At the WC level, C_N (site 2 of 4) in Ga5AlN4As2 [P3m1] (1 in every 12 substituted) shows a calculated E_LUMO − E_HOMO of 0.000 eV.
According to LDA, S_Se (site 2 of 3) in Cd4Se3Te [Cm] (1 in every 12 substituted) has a calculated E_LUMO − E_HOMO of 0.171 eV.
According to LDA, neutral Va_Ga in GaP [R-3m] (28 atoms/cell) has a calculated E_LUMO − E_HOMO of 0.000 eV.
At the PBEsol level, In4PAs3 [Amm2] shows a calculated E_LUMO − E_HOMO of 0.000 eV.
At the PBE level, 4H-Ge ((0001) biaxial strain, ε_∥ = -3%) shows a calculated E_LUMO − E_HOMO of 0.000 eV.
According to PBE, SiGe7 [Cmm2] ((110) biaxial strain, ε_∥ = -1%) has a calculated E_LUMO − E_HOMO of 0.134 eV.
At the LDA level, Bi_Ge (next to 3 Si and 1 Sn) in SnSi2CGe2 [P3m1] (1 in every 8 substituted) shows a calculated E_LUMO − E_HOMO of 0.000 eV.
At the rev-vdW-DF2 level, Sn_Sb (site 4 of 4) in Ge2Sb4Se3Te5 [Pm] (1 in every 8 substituted) shows a calculated E_LUMO − E_HOMO of 0.000 eV.
According to PBE, Sb substituting for Sn in 1T-SnSe2 [P-3m1] (1 in 9) has a calculated E_LUMO − E_HOMO of 0.000 eV.
At the r2SCAN level, Bi_Si in Sn3Si3N8 [P-6] (1 in every 6 substituted) shows a calculated E_LUMO − E_HOMO of 0.000 eV.
At the PBE+D3(BJ) level, neutral Va_Ga (site 1 of 4) in Ga4Te2SeS [P3m1] (32 atoms/cell) shows a calculated E_LUMO − E_HOMO of 0.000 eV.
According to r2SCAN+rVV10, Bi substituting for Te (site 2 of 4) in PbSn4SeTe4 [Fmm2] (1 in 12) (remark: doubtful: the moment doesn't fit the electron count, so bands are partly filled on this k-mesh) has a calculated E_LUMO − E_HOMO of 0.000 eV.